{"formula": "C2Ta3(01-17) slab", "sg": "P-3m1", "xc": "r2SCAN meta-GGA", "surface energy [J m-2]": 2.3}
{"formula": "Al4CuTi7(0 1 1) slab", "sg": "Pm", "xc": "r2SCAN meta-GGA", "surface energy [J m-2]": 2.0}
{"formula": "stumpflite (PtSb)", "case": "(10-11)-oriented surface", "xc": "r2SCAN meta-GGA", "surface energy [J m-2]": 0.8}
{"formula": "Ba3B2N4", "sg": "Pm-3m", "case": "(110) surface", "xc": "r2SCAN meta-GGA", "remark": "may be polar", "surface energy [J m-2]": 0.9}